{"compound": "GaAs", "space_group": "F-43m", "system": "ordered alloy with Y on 1 of 8 Ga sites, neutral Ga7YAs8 cell of symmetry F-43m, in tension along [111], other stresses relaxed", "method": "r²SCAN", "min. Ga-As distance at max. stress (neighbors defined at zero strain) [Å]": 2.43, "longest Ga-As distance at maximum stress among pairs that are neighbours in the undeformed lattice [Å]": 2.96, "min. Y-As distance at max. stress (neighbors defined at zero strain) [Å]": 2.74, "longest Y-As distance at maximum stress among pairs that are neighbours in the undeformed lattice [Å]": 2.80}